Simulation summary

Pb₅GeO₈ in P1̄, (001) plane strained biaxially by +1% by HSE → calculated smallest direct gap 3.378 eV
AgY₂Mg in Ima2 by PET-OMAD-S (machine-learned potential) (remark: doubtful: it relaxed to a cell whose proportions differ from the given one's by over 8%) → shear modulus (Hill average) 20.14 GPa, Young's modulus (Hill average) 53.22 GPa, highest zone-centre vibration of the computed cell 255.1 cm⁻¹, energy relative to the P4mm order 27.01 meV/atom, Poisson's ratio (Hill average) 0.321, longitudinal speed of sound in a polycrystal 3.824 km/s
Sc2C in P-3m1 by PET-OMAD-S (machine-learned potential) → volume 17.5 Å³ per atom
Ni₃RuY₄ in I4/mmm, I4/mmm configuration, 42% heteroatomic pairs by r²SCAN+rVV10 → formation energy -0.34 eV per atom
K2IrCl2Br4 in I4/mmm by SevenNet-0 (machine-learned potential) → lowest optical phonon at the zone centre (negative if imaginary) -34.55 cm⁻¹
InAlW₂O₈ in Cm by r²SCAN (remark: doubtful: two programs disagree under PBEsol) → reflectance at 589 nm 20.21 %
4H-SiC in P63mc by HSE → lattice constant a 3.071 Å, lattice constant c 10.05 Å, density 3.244 g/cm³, mean distance to the nearest neighbour 1.880 Å [measured: a = 3.081, c = 10.085 Å (4H), density = 3.21 g/cm³ (mixed 4H and 6H, ceramic, sintered with 1.5 wt% C added, about 0.6 wt% O in powder)]
C₇H₇NO₂Te₄ in P2₁/c by HSE06+D3 (remark: doubtful) → mean electron effective mass 4.25 electron masses
AuCdF₅ in P1̄, biaxially strained by -2.25% in the (001) plane, cell otherwise fixed by HSE → mean distance to the nearest neighbour 1.957 Å, shortest distance from Au to its first shell of neighbours 1.915 Å, longest distance from Au to its first shell of neighbours 1.922 Å
C4H15B11Br6Pb in P-1 by DD-RSH-CAM → calculated smallest direct gap 6.523 eV
CuMn₄Pt₃ in I4/mmm, at 15 GPa by GGA-PBEsol → volume 12.2 Å³ per atom
IrLa₄O₇ in C2/m, at 8 GPa by r²SCAN → lattice constant a 13.44 Å, lattice constant b 3.910 Å, lattice constant c 9.213 Å, density 8.130 g/cm³, mean distance to the nearest neighbour 2.194 Å, shortest distance from O to its first shell of neighbours 1.955 Å